Calculated properties

According to DFT (r2SCAN), Li₄PaS₄ (space group C2/m) has a size of the spin moment per protactinium atom with spin-orbit interaction included of 0.84 μ_B.
According to r2SCAN+U, CrO₃Yb (space group Pnma) has a size of the spin moment per ytterbium atom with spin-orbit interaction included of 0.81 μ_B and a size of the spin moment per chromium atom with spin-orbit interaction included of 2.33 μ_B.
At the r2SCAN+rVV10 level, FrLiMnS₂ (space group I4̄m2) shows a size of the spin moment per manganese atom with spin-orbit interaction included of 4.09 μ_B.
At the DFT (r2SCAN) level, Rb3LiPu2O6 (space group C2/m) shows a size of the spin moment per plutonium atom with spin-orbit interaction included of 3.43 μ_B and a net spin moment μS from a spin-orbit calculation of 7.72 μB per formula unit.
At the DFT (r2SCAN) level, CoIr₅ (space group Amm2) shows a size of the spin moment per cobalt atom with spin-orbit interaction included of 2.10 μ_B.
According to DFT (r2SCAN), AuO₆PtTe (space group C2/c) has a size of the spin moment per gold atom with spin-orbit interaction included of 0.41 μ_B.
At the r2SCAN+U+rVV10 level, AgBr₅MnTl (space group C2/c) shows a size of the spin moment per silver atom with spin-orbit interaction included of 0.16 μ_B, a size of the spin moment per manganese atom with spin-orbit interaction included of 4.31 μ_B and a net spin moment μS from a spin-orbit calculation of 4.02 μB per formula unit.
At the DFT (r2SCAN) level, MnRh5Pt2 (space group I4/mmm) shows a size of the spin moment per manganese atom with spin-orbit interaction included of 3.65 μ_B.